HSEsol run on tetragonal Ba2TiSnO6 [P4mm, No. 99], (001) biaxial strain, ε = -0.5% finished: calculated min. direct gap = 4.343 eV
DFT-PBE run on rhombohedral LiCuHBr [R3m, No. 160] finished: calculated min. direct gap = 2.305 eV